Calculations on interstitial H in amorphous In-Ga-Zn oxide (In:Ga:Zn = 2:1:1) (171-atom sample no. 3, Fermi level at the conduction band minimum, against ½H2) with HISS (remark: a learned potential made the glass; the activation energy is too high, to judge by measurements) yield a lowest formation energy plus long-range migration barrier (charge +1) of 0.51 eV.
With HSE06 (relaxed in HSE06), we obtain for a-In-Ga-O (In:Ga = 1:1) containing an H_i defect (simulation cell of 180 atoms, sample ID 8, Fermi level at the conduction band bottom, energies vs. ½H2) (remark: a learned potential made the glass; the activation energy is too high, to judge by measurements) a lowest formation energy plus long-range migration barrier (charge +1) of 0.50 eV.
With HSE06 (relaxed in HSE06), we obtain for interstitial H in amorphous InGaZnO4 (168-atom sample no. 7, Fermi level at the conduction band minimum, against ½H2) (remark: a learned potential made the glass; the activation energy is too high, to judge by measurements) a lowest formation energy plus long-range migration barrier (charge +1) of 0.17 eV.
With HISS, we obtain for a-In-Ga-O (In:Ga = 3:1) containing an H_i defect (simulation cell of 180 atoms, sample ID 4, Fermi level at the conduction band bottom, energies vs. ½H2) (remark: a learned potential made the glass; the activation energy is too high, to judge by measurements; corrected for the glass's own relaxation) a lowest formation energy plus long-range migration barrier (charge +1) of 0.19 eV.
With HSE06 hybrid DFT, we obtain for a-In-Ti-O (In:Ti = 5:1) containing an H_i defect (simulation cell of 155 atoms, sample ID 1, Fermi level at the conduction band bottom, energies vs. ½H2) (remark: a learned potential made the glass; the activation energy is too high, to judge by measurements on In-Ga-Zn oxides; the highest saddle's energy is only estimated) a lowest formation energy plus long-range migration barrier (charge +1) of 0.17 eV.